{"compound": "OH-terminated amorphous HfO2 (6.7 OH nm⁻²)", "system": "In atom (bonded to 3 Cl, and to 2 O of the surface) of intact adsorbed InCl3, surface concentration Γ = 0.84 nm⁻²", "method": "PBEsol ΔSCF on r2SCAN+rVV10 geometries", "remark": "its lab check passed, but had no case like this; one small patch, and a learned potential made the glass; its calibration, in a metal, may not carry over", "core-level In 3d5/2 binding energy (from the vacuum level of the adsorbate-free surface, calibrated to one measured line) [eV]": 449.97}
{"compound": "hydroxylated cubic bixbyite In2O3(111) (3.4 bridging OH/nm²)", "system": "surface In atom (bonded to 5 O, and to O of the adsorbate; 1.4 Å below the adsorbate-free surface's top heavy atom; one of 2 alike) beside the adsorbed product of the step OH* + MeOH → OMe* + H2O, surface concentration Γ = 0.56 nm⁻²", "method": "r2SCAN ΔSCF on r2SCAN+rVV10 geometries", "remark": "its calibration, in a metal, may not carry over; the product may have lower forms", "core-level In 3d5/2 binding energy (from the vacuum level of the adsorbate-free surface, calibrated to one measured line) [eV]": 448.43}